DFT results

HSE run on hexagonal V4InC2Sb (space group P-6m2) finished: density of states within about 0.4 eV of the Fermi level = 0.474 states/eV per atom
HSE12 run on La2Rh4InSn3 (space group P-4m2) finished: density of states within about 0.4 eV of the Fermi level = 0.499 states/eV per atom
optB88-vdW run on orthorhombic La2Pd4GaAs3 (space group C222), Pd-site Au (site 3 of 3), 1/12 substitution finished: density of states within about 0.4 eV of the Fermi level = 0.469 states/eV per atom
HSE run on triclinic Ni2Cu13 (space group P-1) finished: density of states within about 0.4 eV of the Fermi level = 0.254 states/eV per atom
rMS-RPBEl run on tetragonal LaSc2Ga2 (space group I4/mmm) finished: density of states within about 0.4 eV of the Fermi level = 0.938 states/eV per atom
r²SCAN+SOC run on LaRu2Ga3 (space group P6/mmm), Ge substituting for Ga, 1 in 18 finished: density of states within about 0.4 eV of the Fermi level = 0.750 states/eV per atom
r²SCAN+SOC run on monoclinic Ta2Ti6Si5Ge3 (space group Pm) finished: density of states within about 0.4 eV of the Fermi level = 0.540 states/eV per atom
r²SCAN+SOC run on Sr2MgPd3Ge4 (space group C222), Ba substituting for Sr, 1 in 6 finished: density of states within about 0.4 eV of the Fermi level = 0.462 states/eV per atom
r²SCAN run on FePd8Cu2 (space group C2/m) finished: density of states within about 0.4 eV of the Fermi level = 0.806 states/eV per atom, spin polarisation near the Fermi level = -29.39 %, largest spin moment on one atom = 3.627 μB
LDA (VWN) run on NiPdCu4Zn6 (space group I4/mmm) finished: density of states within about 0.4 eV of the Fermi level = 0.333 states/eV per atom
GGA-PBEsol run on trigonal Ta5Mo4 (space group P-3m1), Ta-site Nb (site 3 of 3), 1/20 substitution finished: density of states within about 0.4 eV of the Fermi level = 0.780 states/eV per atom
LDA run on tetragonal YGa6Al (space group P4/mmm) finished: density of states within about 0.4 eV of the Fermi level = 0.391 states/eV per atom
LDA run on MoNiAs (space group P-62m) finished: density of states within about 0.4 eV of the Fermi level = 0.722 states/eV per atom
GFN1-xTB (tight binding) run on triclinic Ge5Si2C9 (space group P1), Ge-site Sb (site 2 of 5), 1/15 substitution (remark: doubtful: it relaxed to a cell whose proportions differ from the given one's by over 8%) finished: density of states within about 0.4 eV of the Fermi level = 0.185 states/eV per atom
HSE run on InPd4Bi3 (space group Imm2) finished: density of states within about 0.4 eV of the Fermi level = 0.368 states/eV per atom
r²SCAN+SOC run on tetragonal ZrPd14Sn (space group P4/mmm) finished: density of states within about 0.4 eV of the Fermi level = 0.911 states/eV per atom